* RbPbNbO4 (space group P21/m): DFT-r2SCAN energy offset between the first and second valence bands 0.01 eV
* BaPdPtBi2 (space group P21/m): r2SCAN+rVV10 magnitude of the Pd quadrupole coupling constant 38.8 MHz, max. NQR freq. (Pd) 10.3 MHz